r2SCAN run on Fr2TlRhF6 (Fm-3m) finished: mean atomic volume = 20.1 A^3/atom